Simulation summary

The (11-20) surface of Hg3S2Te (P3m1) (6.6 Å film) was studied in DFT (PBE), where its surface energy equals 0.12 J/m2.
The (010) face of F4 In1 Li1 (No. 60) (5.9 Å thick film) was studied in SevenNet-0+D3(BJ) (machine-learned potential), where its surface energy equals 0.52 J/m2.
Within DFT (PBEsol), the (100) surface of GaAl4Sb5 (Imm2) (6.5 Å film) is found to have a surface energy of 0.65 J/m2.
The (11-20) surface of Ag2CuAl (P3m1) (4.2 Å film) was studied in PET-OMat-S (machine-learned potential), where its surface energy equals 1.06 J/m2.
Within DFT-LDA, the (110) face of sinoite (disilicon dinitride oxide) (9.3 Å thick film) is found to have a surface energy of 2.11 J/m2.
Within DFT (PBEsol), the (010) surface of MnP-type PdSi (Pnma) (6.9 Å film) is found to have a surface energy of 1.62 J/m2.
The (110) surface of Ru2CoPtAl4 (P4/mmm) (10.5 Å film) was studied in BLYP (remark: doubtful: it includes the strain energy of another functional's geometry), where its surface energy equals 1.22 J/m2.
Within DFT (r2SCAN), the (110) surface of B2 RuAl (Pm-3m) (6.3 Å film) (remark: doubtful: it includes the strain energy of another functional's geometry) is found to have a surface energy of 2.39 J/m2.
Within MEAM (force field), the (110) face of Co3 Fe1 (No. 123) (5.3 Å thick film) is found to have a surface energy of 2.28 J/m2.
The (11-20) face of molybdenum phosphide (No. 187) (6.5 Å thick film) was studied in optB86b-vdW (remark: doubtful: it includes the strain energy of another functional's geometry), where its surface energy equals 2.69 J/m2.
Within DFT (PBEsol), the (10-10) face of wurtzite cadmium telluride (No. 186) (11.9 Å thick film) is found to have a surface energy of 0.25 J/m2.
The (100) face of rutile vanadium dioxide (No. 136) (11.5 Å thick film) was studied in DFT (PBE), where its surface energy equals 0.43 J/m2.
Within revPBE+D3, the (111) face of magnesium phosphide (No. 224) (10.4 Å thick film) (remark: doubtful: it includes the strain energy of another functional's geometry) is found to have a surface energy of 0.64 J/m2.
Within DFT (PBE), the (001) face of Co1 Ge1 Ni1 Si1 (No. 4) (9.0 Å thick film) (remark: doubtful: it includes the strain energy of another functional's geometry) is found to have a surface energy of 1.30 J/m2.
Within Stillinger-Weber (force field), the (010) face of Cd4 S3 Se1 (No. 8) (10.6 Å thick film) is found to have a surface energy of 0.88 J/m2.
Within PBEsol+D3(BJ), the (11-20) surface of PbSiGe2 (R3m) (6.3 Å film) (remark: doubtful: it includes the strain energy of another functional's geometry) is found to have a surface energy of 0.86 J/m2.
The (11-20) face of As1 In3 Sb2 (No. 156) (4.5 Å thick film) was studied in PET-MAD-S 1.6 (machine-learned potential), where its surface energy equals 0.41 J/m2.
The (111) face of L12 PdNi3 (8.4 Å thick film) was studied in MEAM (force field), where its surface energy equals 1.50 J/m2.
The (100) face of Pt1 Si2 Ti1 (No. 31) (8.1 Å thick film) was studied in DFT (PBE), where its surface energy equals 1.04 J/m2.
Within DFT (PBE), the (100) face of Cd1 Pb3 Te4 (No. 12) (21.9 Å thick film) (remark: doubtful: it includes the strain energy of another functional's geometry) is found to have a surface energy of 0.31 J/m2.
Within PET-OMat-S (machine-learned potential), the (100) surface of SrLaBi (I4/mmm) (9.8 Å film) is found to have a surface energy of 0.50 J/m2.
Within r²SCAN+SOC, the (11-20) surface of CdHgBe2S4 (P3m1) (7.5 Å film) (remark: doubtful: it includes the strain energy of another functional's geometry) is found to have a surface energy of 0.12 J/m2.
The (10-10) surface of anti-CdI2-type Ti2O (P-3m1) (10.2 Å film) was studied in DFT (PBEsol), where its surface energy equals 2.88 J/m2.
The (010) surface of HfTiSi2 (Pmc21) (10.3 Å film) was studied in r²SCAN+D3(BJ)-ATM+SOC (remark: doubtful: it includes the strain energy of another functional's geometry), where its surface energy equals 2.77 J/m2.